At the PBEsol level, the band of the umbrella of CH3 bonded to N (mixed with the antisymmetric deformation of CH3 bonded to Si; 2 modes per cell) at the reacting site before the step O-H* + O-SiMe2(NMe2)* → (O)2SiMe2* + HNMe2 (earlier: SiMe2(NMe2)2 binds at O-H and loses NMe2 as HNMe2) on amorphous SiO2 with 4.1 OH per nm² (1.5 nm² cell) (remark: not checked against measurements; one small patch, and a learned potential made the glass; rough, from few k-points) shows an infrared intensity (per cell, summed over both in-plane directions) of 2.9 km/mol.